Pb16Ti15TcO48 (space group I4mm) / r²SCAN / shear modulus: 45 GPa / Young's modulus: 114 GPa
monoclinic Cu₂NiSiO₅ (space group C2/m, #12) / r2SCANh / volume: 11.2 Å³ per atom